Compound  Space group  Functional  Highest phonon frequency at q = 0 for the cell used in the calculation [cm-1]  ScInTe2–LaInTe2 mixing energy (R3m endmembers as reference) [meV per atom]
LaSc2In3Te6  #8  r²SCAN  213.6  11.99